DFT results

We ran r2SCAN+D4 on TaTe<sub>2</sub> (space group Pnma, no. 62) and found that its density is 8.93 g cm⁻³, its formation energy with respect to competing phases is 22 meV/atom and its electronic DOS g(E<sub>F</sub>) is 0.45 per eV per atom. In experiments on TaTe2 (phase not stated), the density is 9.4 g/cm³ (monoclinic).
When LuAsO<sub>4</sub> (space group I4<sub>1</sub>/a, no. 88) is calculated with r²SCAN, the density is 7.70 g cm⁻³, the formation energy with respect to competing phases is 7 meV/atom and the cohesive energy E<sub>c</sub> is 5.62 eV atom⁻¹.
We ran r²SCAN on Mg<sub>5</sub>Tl<sub>2</sub>In<sub>12</sub>Si<sub>5</sub>As<sub>4</sub>P<sub>20</sub> (space group I-42m, no. 121) and found that its cell volume per atom is 24.2 Å^3/atom.
When cubic perovskite SrSiO<sub>3</sub> is calculated with the study of doping limits (r2SCAN, against HSE06's band edges), the depth of the n-type pinning level below the bottom of the conduction band is 0.60 eV and the p-type doping limit relative to the valence band maximum is 0.87 eV.
We ran r²SCAN on Ti<sub>5</sub>N<sub>4</sub> (space group P-1, no. 2) and found that its density is 5.19 g cm⁻³, its formation energy with respect to competing phases is 1 meV/atom, its cohesive energy E<sub>c</sub> is 6.55 eV atom⁻¹ and its electronic DOS g(E<sub>F</sub>) is 0.43 per eV per atom.
When a Cu<sub>Mg</sub> center in Mg<sub>2</sub>NBr (space group Pna2<sub>1</sub>, no. 33) is calculated with r2SCAN, against HSE06's band edges, the position of the defect's donor level below E<sub>CBM</sub> is 2.58 eV, the acceptor charge transition level referenced to the VBM is 1.93 eV and the energy depth of the deepest Cu-related level is 1.24 eV.
When Zn<sub>11</sub>Fe<sub>6</sub>Ti<sub>6</sub>O<sub>32</sub> (space group C2/m, no. 12) is calculated with r2SCAN+U, the cell volume per atom is 10.9 Å^3/atom.
We ran r2SCAN+U on CaMo2O4 (space group Fd-3m) and found that its ΔE<sub>f</sub> is -2.35 eV atom⁻¹.
When Ta<sub>9</sub>W<sub>6</sub>TlIn<sub>2</sub> (space group Pmmn, no. 59) is calculated with r²SCAN, the density is 15.54 g cm⁻³, the formation energy with respect to competing phases is 29 meV/atom, the cohesive energy E<sub>c</sub> is 7.07 eV atom⁻¹ and the electronic DOS g(E<sub>F</sub>) is 0.77 per eV per atom.
When TaVNiPt<sub>5</sub> (space group P4/mmm, no. 123) is calculated with r²SCAN, the density is 17.80 g cm⁻³, the cohesive energy E<sub>c</sub> is 6.30 eV atom⁻¹ and the electronic DOS g(E<sub>F</sub>) is 0.303 per eV per atom.
When BiSc<sub>3</sub>(BO<sub>3</sub>)<sub>4</sub> (space group R3, no. 146) is calculated with r²SCAN, the density is 4.37 g cm⁻³, the formation energy with respect to competing phases is 0 meV/atom and the cohesive energy E<sub>c</sub> is 6.61 eV atom⁻¹.
We ran r2SCAN+U on UTaO5 (space group Pbcm) and found that its largest local moment is 0.88 μ_B, its magnetisation μ<sub>0M</sub> is 0.00 T and its energy advantage of parallel spin alignment over the best alternative arrangement is -11 meV per magnetic atom.